DFT results

adsorbate-free Si(100) reconstructed p(2×2) with buckled dimers, reaction Hf(NEtMe)4 → Hf(NEtMe)3* + NEtMe* (dissociative adsorption), 1.18 nm² cell
functional: r2SCAN+rVV10
remark: crowded by its periodic images; the saddle may be that of another motion
d(Hf–Si) at the TS (bond formed): 3.47 Å
d(N–Si) at the TS (bond formed): 2.73 Å
transition-state interatomic distance of the Hf–N bond broken in the reaction: 2.07 Å
lower bound on the imaginary vibrational wavenumber of the transition state: 55 1/cm